r²SCAN run on diffusion of the pair of substitutional Mg and a vacancy on Al sites along the Σ5 (210)[001] symmetric tilt grain boundary in L12 Al3Sc (remark: not checked against measurements) finished: migration barrier (along [001]) = 0.96 eV, migration barrier (along [1-20]) = 1.12 eV, migration barrier in the easiest direction minus the bulk's = -0.14 eV, migration barrier in the easiest direction minus the bulk's, plus the segregation energy = -1.22 eV
ωB97X-D3(BJ) run on transition state of the gas-phase abstraction Sc(Me-amd)3 + OH → Sc(CH3NC(CH2)NCH3)(Me-amd)2 + H2O, doublet path; Me-amd: N,N'-dimethylacetamidinate finished: C-H distance (breaking bond) = 1.23 Å, C-H Mayer bond order (breaking bond) = 0.66, O-H distance (forming bond) = 1.30 Å, O-H Mayer bond order (forming bond) = 0.38
HSE06 on r²SCAN geometries run on amorphous In-Ga-Zn-O (In:Ga:Zn = 1:4:1), Zn atom (bonded to 4 O; 3.37 Å from the defect) at interstitial H (charge +1; as a hydroxyl; nearest metals Ga at 2.4 Å, Zn at 2.5 Å, In at 2.6 Å, In at 2.8 Å and Zn at 3.4 Å) (remark: such values missed their lab check; a learned potential made the glass) finished: quadrupole coupling C_Q of ⁶⁷Zn = 30.4 MHz
optB88-vdW//rev-vdW-DF2 run on reaction Si3H8* → SiH3SiH2SiH2* + H* on Si-terminated C54-TiSi2(111) precovered with 3.9 (Cp) per nm², surface cell area 1.82 nm² (remark: the same calculation in rev-vdW-DF2 missed its lab check on clean surfaces' barriers; the layer has a lower arrangement that the search missed; the barrier may be too high, as the path starts above the reactants' lowest state; the barrier may be too low, as DFT didn't follow the whole path; it binds differently on the clean surface; the clean surface's cell may differ in width) finished: energy of the transition state less that on the clean surface, both relative to the gas = 1.59 eV
r²SCAN ΔSCF on r²SCAN+rVV10 geometries run on AlN(0001), with three F for every four top Al atoms, N atom (bonded to 2 C and Si, and to Al of the surface) of intact adsorbed SiMe3(NMe2), coverage 1.00 per nm² (remark: not checked against measurements; the slab has an unscreened polarization field; a bond of the surface opens) finished: core-level N 1s binding-energy shift (relative to N bonded to 2 C and Si in gaseous SiMe3(NMe2)) = 1.83 eV, initial-state part of the N 1s shift (relative to N bonded to 2 C and Si in gaseous SiMe3(NMe2)) = 3.40 eV, final-state (screening) part of the N 1s shift (relative to N bonded to 2 C and Si in gaseous SiMe3(NMe2)) = -1.57 eV
HISS run on a C dangling bond (backed by three Si) with added O near the interface of SiO2 on the polar faces of 4H-SiC, 1.0 Å into the 4H-SiC from interface 2, the C face, (000-1), of 4H-SiC against SiO2 (remark: one site in one model; shallow levels aren't counted; a lower structure may be missing; the passivant also bonds to other atoms) finished: stable charge with the Fermi level at the VBM of 4H-SiC = 1 e, stable charge with the Fermi level at the CBM of 4H-SiC = -1 e
rev-vdW-DF2 run on Al(CH3CH(CH2)CH3)3 adsorbed on Al-terminated RuAl(100) precovered with 2.5 (Cp) per nm², surface cell area 1.61 nm² finished: net Bader charge on the adsorbate = -0.02 e, work function change on adsorption = 0.25 eV, highest harmonic wavenumber of the adsorbate = 2998 cm-1
ωB97M-V/SMD//B3LYP-D4 run on aqueous acid attack by H₃O⁺ on cluster-modeled ZrO₂ (Zr(OH)₃-OZr(OH)₃) with hydrolytic Zr-O bond rupture, microsolvated with 1 extra H2O, 1 mol·L⁻¹ etchant, hydrolysis mechanism (remark: this method missed its lab check; the change with temperature is unreliable; a structure keeps a stray imaginary mode; the metal has fewer neighbors than in many solids, so may react far more easily than its film; the metal may hold too few waters; with so few waters the barrier may be far off; ωB97M-V's barriers on metals are below measured ones; forms with a further bridge, which can be much lower, were left out) finished: Gibbs energy barrier at 80 °C (largest rise from the reactants or any minimum reached first) = 55.7 kJ/mol, log10 of the Eyring rate per bond in s⁻¹ (80 °C, 1 mol/L of etchant) = 4.6, Gibbs energy barrier at 160 °C (largest rise from the reactants or any minimum reached first) = 57.4 kJ/mol, log10 of the Eyring rate per bond in s⁻¹ (160 °C, 1 mol/L of etchant) = 6.0